Crystal	System	Theory	Remark	Result
hydroxylated α-cristobalite SiO2(101) (4.9 OH/nm², single silanols)	etch step (*NH)Si(CH3)3 + H2O(g) → *NH2 + Si(CH3)3(OH)(g) (H2O breaking the last Si-N back bond), 1.63 nm² cell	HSE06-D3(BJ)//r²SCAN+rVV10 with a CCSD(T) cluster correction	r2SCAN+rVV10 missed its lab check on barriers; a lower path may exist	activation energy E_a with respect to the adsorbed reactant state 1.26 eV; E(TS) − E(separated reactants) 0.61 eV; ΔE‡_rev (adsorbed products → TS) 1.13 eV
Ge(111) with a monolayer of H (one on each outermost Ge atom)	etch step (*Ge)SiCl3 + HCl(g) → *GeH + SiCl4(g) (HCl breaking the last Si-Ge back bond), 1.25 nm² cell	r²SCAN+rVV10	this method missed its lab check on barriers	activation energy E_a with respect to the adsorbed reactant state 1.93 eV; E(TS) − E(separated reactants) 1.73 eV; ΔE‡_rev (adsorbed products → TS) 2.31 eV; overall activation energy (maximum energy rise from any state to any later state, desorption included) 1.93 eV
hydroxylated β-Ga2O3(010), with 5.8 terminal OH and 5.8 bridging OH per nm²	reaction O-GaEt2* + O3 → O-GaEt(CH2CH2-OOOH)* (oxidant's insertion; following O-H* + GaEt3 → O-GaEt2* + C2H6; the grafted Ga is bonded to one O and one OH of the surface), 1.37 nm² cell	HSE06-D3(BJ)//r²SCAN+rVV10	not checked against measurements; a higher saddle may lie on the way; a lower path may exist; an electron probably moves on adsorption; one determinant describes ozone poorly; the surface has already gained unpaired spins	energy barrier measured from the adsorbed state 1.44 eV
clean (110) surface of GaAs strained in-plane by +1.5%	reaction PH3(g) → PH2* + H* (dissociative adsorption; PH2 goes to the Ga atom and H to the As atom) at two bonded surface atoms (bare Ga and bare As), 1.39 nm² cell	r²SCAN+rVV10	this method missed its lab check on barriers	energy barrier measured from the adsorbed state 1.33 eV; apparent activation energy (TS relative to the separated reactants) 0.50 eV; reverse activation barrier E_a(rev) 1.10 eV
clean (10-10) surface of InN	reaction CBr4(g) → CBr3* + Br* (dissociative adsorption; CBr3 goes to the In atom and Br to the N atom) at two bonded surface atoms (bare In and bare N), 1.61 nm² cell	r²SCAN+rVV10	this method missed its lab check on barriers	energy barrier measured from the adsorbed state 0.58 eV; apparent activation energy (TS relative to the separated reactants) -0.71 eV; reverse activation barrier E_a(rev) 1.33 eV
amorphous Al2O3 with 7.2 F/nm²	ligand transfer F* + Ga(NMe2)3 → NMe2* + GaF(NMe2)2, which hands NMe2 to a top Al atom (originally bonded to 2 O and 2 F), 1.11 nm² cell	RPBE//r²SCAN+rVV10	r2SCAN+rVV10 missed its lab check on barriers; a higher saddle may lie on the way; one patch of a glass that a learned potential made; the surface is metastable, as it has a lower form	energy barrier from the adsorbed state 1.07 eV; energy of the transition state relative to the isolated reactants 0.61 eV; barrier for the reverse step, starting from the adsorbed products 0.30 eV; overall energy barrier, desorption included (largest energy rise from any state to any later state) 1.07 eV
otherwise adsorbate-free Si(001)-(2×1)	reaction SbH2* → SbH* + H* (decomposition of an adsorbed fragment; the group's H moves to a surface Si atom that is three or more bonds from its site, and its Sb atom bonds to a surface Si atom that is bonded to its site) at the two atoms of one dimer (Si-SbH2 and Si-H), 2.36 nm² cell	rev-vdW-DF2//r²SCAN+rVV10	r2SCAN+rVV10 missed its lab check on barriers; a bare dimer is flat rather than buckled in some state; a spin crossing wasn't calculated; its electronic state is in doubt; the forward barrier counts from a state in which a bond has already changed	reaction barrier starting from an intermediate, E_act 0.61 eV; reverse barrier relative to an intermediate state 0.57 eV
otherwise uncovered (2×1) Si(001) with SB steps in the rebonded configuration	reaction Cl* + H* → HCl(g) (recombinative desorption) at the two atoms of the upper terrace's last dimer (Ge-Cl and Ge-H), 4.73 nm² cell	r²SCAN+rVV10	this method missed its lab check on barriers; a structure isn't fully relaxed; the saddle may be that of another motion; the steps were kept buckled, though a level form with spins is lower in some methods	activation barrier 1.83 eV; ΔE‡_rev (adsorbed products) 0.07 eV; overall activation energy, largest rise from any state to a later one, with desorption included 1.94 eV
clean (110) surface of GaAs	reaction Ga(CH3)3(g) → Ga(CH3)2* + CH3* (dissociative adsorption; Ga(CH3)2 goes to the P atom and CH3 to the Ga atom) at two bonded surface atoms (bare Ga and bare P), 1.35 nm² cell	r²SCAN+rVV10	this method missed its lab check on barriers; a lower path may exist; no saddle was found; the barrier from the intact adsorbed state is unknown	activation energy relative to the initial point of the path 0.00 eV
β-phase Si3N4(0001) at coverages of 6.0 NH2 nm⁻² and 6.0 NH nm⁻²	reaction Ga-N-H* + AlMe3 → Ga-N-AlMe2* + CH4 (next cycle's ligand exchange; following N-H* + GaMe3 → N-GaMe2* + CH4 and then N-GaMe2* + NH3 → N-GaMe(NH2)* + CH4 and then N-GaMe(NH2)* + NH3 → N-Ga(NH2)2* + CH4; the grafted Ga is bonded to one N and one NH2 of the surface), 1.50 nm² cell	r²SCAN+rVV10	this method missed its lab check on barriers	reaction barrier with respect to the adsorbed initial state 1.49 eV; ΔE‡ relative to separated reactants -0.37 eV; ΔE‡_rev (adsorbed products → TS) 1.06 eV
vitreous HfAl2O5	reaction Hf-O + H2 → Hf-H + H-O of one molecule with one Hf-O bond, at the bond with the lowest transition state found	r²SCAN on r²SCAN+rVV10 geometries	barely checked against measurements; a learned potential made the glass; probably about 0.2 eV too low, to judge by coupled cluster on molecules; the search is unsure in glasses with a metal; the attacked bond doesn't fully break; includes the molecule's move from another atom, where it may react more easily	energy barrier relative to the most stable pre-reaction complex at the bond 0.54 eV
(10-10) surface of AlN with one OH bonded to each outermost aluminum atom and one H to each outermost nitrogen atom	etch step *Al + *NH + HF(g) + HF(g) → *Al-F + *NH-H + HF(g) (HF splitting its H-F bond over Al and NH, with a second HF as the proton's relay), 0.93 nm² cell	rev-vdW-DF2//r²SCAN+rVV10	not checked against measurements; a higher saddle may lie on the way; other bonds change too; the saddle covers only a later part of the step; the surface is metastable, as it has a lower form	activation energy E_a with respect to the adsorbed reactant state 0.74 eV; E(TS) − E(separated reactants) -0.72 eV; overall activation energy (maximum energy rise from any state to any later state, desorption included) 1.40 eV
monoclinic HfO2(-111) with hydroxyl coverages of 2.3 OH/nm² (terminal) and 2.3 OH/nm² (bridging)	reaction O-Ti(OiPr)3* + H2O → O-Ti(OH)(OiPr)2* + iPrOH (co-reactant's ligand exchange; following O-H* + Ti(OiPr)4 → O-Ti(OiPr)3* + iPrOH; the grafted Ti is bonded to two O of the surface), 1.31 nm² cell	HSE06-D3(BJ)//r²SCAN+rVV10	r2SCAN+rVV10 missed its lab check on barriers; the barrier may be largely the molecule's release from another site	energy barrier measured from the adsorbed state 1.64 eV; apparent activation energy (TS relative to the separated reactants) 0.43 eV; ΔE‡_rev (adsorbed products) 0.13 eV
α-AlF3(01-12) decorated with a single added AlF3 unit	ligand transfer F* + TiCl4 → Cl* + TiFCl3, which hands Cl to the added Al atom (originally bonded to 5 F; already with 1 Cl in place of as many F), 1.92 nm² cell	RPBE//r²SCAN+rVV10	r2SCAN+rVV10 missed its lab check on barriers; a higher saddle may lie on the way; a lower path may exist; the barrier may be largely the molecule's release from another site	energy barrier from the adsorbed state 1.18 eV; energy of the transition state relative to the isolated reactants 1.22 eV; barrier for the reverse step, starting from the adsorbed products 1.36 eV; overall energy barrier, desorption included (largest energy rise from any state to any later state) 1.22 eV
(110)-oriented ZnF2 surface	ligand transfer F* + NbCl5 → Cl* + NbFCl4, which hands Cl to a top Zn atom (originally bonded to 5 F), 1.65 nm² cell	rev-vdW-DF2//r²SCAN+rVV10	r2SCAN+rVV10 missed its lab check on barriers; a higher saddle may lie on the way; a lower path may exist; the saddle may be that of another motion	energy barrier from the adsorbed state 0.57 eV; energy of the transition state relative to the isolated reactants -0.78 eV; barrier for the reverse step, starting from the adsorbed products 0.63 eV
(110) surface of GaP, otherwise clean	reaction CH3* + H* → CH4(g) (recombinative desorption) at two top atoms that face each other across a trough (Ga-CH3 and P-H), 1.25 nm² cell	RPBE//r²SCAN+rVV10	r2SCAN+rVV10 missed its lab check on barriers	activation energy 1.34 eV; ΔE‡_rev (adsorbed products → TS) 1.97 eV
(010)-oriented YF3 surface	ligand transfer F* + Sn(acac)2 → acac* + SnF(acac), which hands acac to a top Y atom (originally bonded to 8 F), 1.66 nm² cell	rev-vdW-DF2//r²SCAN+rVV10	r2SCAN+rVV10 missed its lab check on barriers; a lower path may exist	forward activation barrier from an intermediate state 0.38 eV; energy of the transition state relative to the isolated reactants -0.77 eV; barrier for the reverse step, starting from the adsorbed products 0.38 eV
fluorine-terminated m-ZrO2(-111) with a F surface density of 18.0 nm⁻²	ligand transfer F* + AlCl(CH3)2 → Cl* + AlF(CH3)2, which hands Cl to a top Zr atom (originally bonded to 5 F and 3 O; already with 1 Cl in place of as many F), 1.33 nm² cell	r²SCAN+rVV10	this method missed its lab check on barriers; a lower path may exist; the starting surface has a lower form; the surface is metastable, as it has a lower form	energy barrier from the adsorbed state 0.76 eV; energy of the transition state relative to the isolated reactants -0.69 eV; barrier for the reverse step, starting from the adsorbed products 0.27 eV
pristine Cu(111) surface	reaction MoF6 → MoF5* + F* (dissociative adsorption), 0.88 nm² cell	RPBE//r²SCAN+rVV10	r2SCAN+rVV10 missed its lab check on barriers; a higher saddle may lie on the way; its electronic state is in doubt; the path was followed in a higher electronic state	energy barrier measured from the adsorbed state 1.73 eV; apparent activation energy (TS relative to the separated reactants) 1.75 eV; reverse activation barrier E_a(rev) 0.20 eV
bare cubic TaN(100), distorted	reaction MoO2Cl* → MoO2* + Cl* (further dissociation; following MoO2Cl2 → MoO2Cl* + Cl*; the grafted Mo is bonded to one N and one Ta of the surface), 1.54 nm² cell	rev-vdW-DF2//r²SCAN+rVV10	not checked against measurements; a higher saddle may lie on the way; its electronic state is in doubt; other bonds change too; the forward barrier counts from a state in which a bond has already changed; the ideal slab's distortion is peculiar to this cell; the saddle covers only a later part of the step; the saddle may be that of another motion; the starting surface has a lower form	activation energy relative to the initial point of the path 0.02 eV
(10-10) surface of GaN with one OH bonded to each outermost gallium atom and one H to each outermost nitrogen atom	etch step *Ga + *NH + HF(g) + H2O(g) → *Ga-F + *NH-H + H2O(g) (HF splitting its H-F bond over Ga and NH, with H2O as the proton's relay), 0.99 nm² cell	rev-vdW-DF2//r²SCAN+rVV10	not checked against measurements; a higher saddle may lie on the way; other bonds change too; the saddle may be that of another motion	activation energy E_a with respect to the adsorbed reactant state 1.00 eV; E(TS) − E(separated reactants) -0.23 eV; backward barrier from a reaction intermediate 1.28 eV
vitreous GeSe	reaction Ge-Se + HF → Ge-F + H-Se of one molecule with one Ge-Se bond, at the bond with the lowest transition state found	PBE0-D3(BJ) on r²SCAN+rVV10 geometries	barely checked against measurements; a learned potential made the glass; probably about 0.2 eV too low, to judge by coupled cluster on molecules; the attacked bond doesn't fully break	energy barrier relative to the most stable pre-reaction complex at the bond 0.69 eV
InAs(110) at zero adsorbate coverage	etch step (*As)2(*AsH)InF → the surface without it + InF(g) (InF leaving; once the site has reacted with 1 HF), 1.57 nm² cell	r²SCAN+rVV10	not checked against measurements; it's only for a move to another site; the saddle may be that of another motion	activation barrier 2.28 eV; barrier for the reverse step, starting from the adsorbed products 0.80 eV; overall energy barrier, desorption included (largest energy rise from any state to any later state) 2.54 eV
zinc-blende ZnS(110) at full H2S coverage (one per top Zn), one third dissociatively adsorbed as SH and H	reaction S-H* + Si2Cl6 → S-Si(SiCl3)Cl2* + HCl (first ligand exchange; SiCl3 = trichlorosilyl), 1.22 nm² cell	rev-vdW-DF2//r²SCAN+rVV10	r2SCAN+rVV10 missed its lab check on barriers; the reference surface relaxed to a lower form	energy barrier measured from the adsorbed state 0.61 eV; apparent activation energy (TS relative to the separated reactants) 0.18 eV; ΔE‡_rev (adsorbed products) 0.55 eV; overall activation energy, largest rise from any state to a later one, with desorption included 0.61 eV
hydroxylated bixbyite In2O3(111), with 3.4 bridging OH per nm²	etch step *In + *OH + HBr(g) → *In-Br + H2O(g) (HBr turning OH into H2O), 1.78 nm² cell	r²SCAN+rVV10	not checked against measurements; no saddle was found	barrier height above the first point on the reaction path 0.00 eV
monolayer WSe2	etch step ClF3(g) → ClF2 (near the surface, with no covalent bond to it) + F (on 1 Se), where the ClF2 is held as an anion (ClF3 breaking its Cl-F bond), 1.51 nm² cell	HSE06-D3(BJ)//r²SCAN+rVV10	not checked against measurements; its electronic state is in doubt	activation energy E_a with respect to the adsorbed reactant state 0.45 eV; E(TS) − E(separated reactants) 0.09 eV; backward barrier 0.68 eV
OH-functionalized amorphous InGaZnO4 (6.9 groups/nm²)	reaction O-H* + InCp → O-In* + CpH (first ligand exchange), 1.16 nm² cell	RPBE//r²SCAN+rVV10	r2SCAN+rVV10 missed its lab check on barriers; a higher saddle may lie on the way; one patch of a glass that a learned potential made	reaction barrier with respect to the adsorbed initial state 0.12 eV; ΔE‡ relative to separated reactants 0.81 eV; ΔE‡_rev (adsorbed products → TS) 0.70 eV; overall activation energy (maximum energy increase from any state to any later state, including desorption) 0.81 eV
clean Si(001)-2×1 at an in-plane strain of +1.5%	reaction Sn (adatom) + Si (top layer) → Sn (top layer) + Si (adatom) (an adatom's exchange into the top layer), 2.44 nm² cell	r²SCAN+rVV10	not checked against measurements; a higher saddle may lie on the way; its electronic state is in doubt	activation barrier 1.13 eV; reverse activation barrier E_a(rev) 0.96 eV
pristine Co(0001) surface	reaction InMe3 → InMe2* + Me* (dissociative adsorption), 0.84 nm² cell	r²SCAN+rVV10	this method missed its lab check on barriers; no saddle was found	activation energy relative to the initial point of the path 0.00 eV
Re(0001) with a terrace Cl coverage of 5.7 nm⁻²	etch step *ReO3 + *Cl → ReO3Cl(g) (the Re is an adatom, and takes Cl from the terrace), 1.05 nm² cell	rev-vdW-DF2//r²SCAN+rVV10	not checked against measurements; a higher saddle may lie on the way	activation barrier 1.42 eV; overall energy barrier, desorption included (largest energy rise from any state to any later state) 3.45 eV